DFT results

formula, space group, case, method, result
α-Cs₃Sb₂Cl₉, P321, "neutral V_Cs center (site 2 of 2), 28-atom cell", DFT (PBE), average outward breathing displacement of the defect's nearest neighbours -0.015 Å; maximum atomic displacement in the host lattice 0.138 Å
hexagonal CrTiB₄, P6/mmm, "Hf_Ti center, 1 in 4", SCAN, average DOS within approximately ±0.4 eV of the Fermi level 0.302 states/eV per atom; spin polarization around the Fermi energy 59.29 %; M_tot per cell 8.27 Bohr magnetons; largest local spin magnetic moment μ_spin 2.331 Bohr magnetons